Crystal & Symmetry & Case & Theory & Remark & Result \\
\hline
PdSi & Pnma & MnP-type structure, axes b < a < c, in shear on (001) along [010], other stresses relaxed & r2SCAN & - & strain normal to the shear plane at 1.4% shear strain 0.0 %; strain normal to the shear plane at 3.5% shear strain 0.1 %; strain normal to the shear plane at 7% shear strain 0.6 %; strain normal to the shear plane at 10.5% shear strain 2.1 % \\
AlN(10$\bar{1}$0) with all Al on-top sites singly occupied by NH$_{2}$ and all N on-top sites by H & - & band of the Al-N stretch of NH2 bonded to Al (mixed with the motion of the slab's own bonds; rock of NH2 bonded to Al; 5 modes per cell) at the reacting site after the step N-H* + HfCl4 → N-HfCl3* + HCl, lateral cell size 0.9 nm² & rev-vdW-DF2 & the product may have lower forms & ⟨d⟩ of the stretching bonds 1.833 Å \\